Computed values

Q: What does LAK on r2SCAN geometries give for an O atom (bonded to 1 In, 1 Ga and 1 Zn; 2.95 Å from the defect) at interstitial H (charge +1; as a hydroxyl; nearest metals Zn at 2.3 Å, Zn at 2.4 Å, Zn at 2.5 Å, In at 2.5 Å and In at 2.7 Å) in glassy InGaZnO$_4$ (remark: such values missed their lab check; a learned potential made the glass)?
A: The ¹⁷O C_Q is 4.06 MHz.

Task: estimate the transition-state theory on r2SCAN+rVV10 result for the reaction Mo(CO)6 → MoC6O6* (in which the surface's Si-O bond parts) on dried amorphous SiO2, with strained, exposed Si and 1.4 free OH per nm² (1.45 nm² cell, gas at 10 Pa) (remark: this method missed its lab check on sticking probabilities; one patch of a glass that a learned potential made; the slab has a lower form; with estimated vibrations).
Answer: log10(A / s⁻¹) for the reaction from the adsorbed state at 250 °C 13.4 and log10 of the first-order rate constant for reaction of the adsorbed species, in s⁻¹, at 250 °C 0.0

Q: What does GGA-PBEsol give for substitutional N on the O site (N$_{\mathrm{O}}$) in m-hafnium dioxide (O site with CN = 3, net defect charge -1 e)?
A: The d$_{NN}$(N–Hf) is 1.98 Å, the k$_{stretch}$(N–Hf) for the nearest Hf is 13.0 eV/Å², the d(N–Hf) for the 2nd closest Hf atom is 2.00 Å, the bond-stretching force constant between nitrogen and its 2nd closest hafnium atom is 11.1 eV/Å², the N–Hf distance (3rd nearest Hf atom) is 2.06 Å and the spring constant for stretching between nitrogen and the 3rd closest hafnium atom is 7.8 eV/Å².

Q: What does r2SCAN ΔSCF on r2SCAN+rVV10 geometries give for a surface Ru atom (bonded to 9 Ru, and to S of the adsorbate; 1.2 Å below the adsorbate-free surface's top heavy atom; one of 2 alike) beside the adsorbed product of the step H2S → SH* + H* (H2S dissociates at a bond to H) on Ru(0001) with one hcp-bound O atom per four top-layer Ru atoms (2×2 periodicity) (at a coverage of 0.99/nm²) (remark: the product may have lower forms)?
A: The BE(Ru 3d5/2) relative to the Fermi edge with single-line experimental calibration is 279.68 eV, the ΔBE(Ru 3d5/2) vs. the substrate peak is -0.32 eV, the Ru 3d5/2 initial-state shift vs. the substrate line is -0.29 eV and the core-hole screening contribution to the Ru 3d5/2 BE shift relative to the substrate signal is -0.03 eV.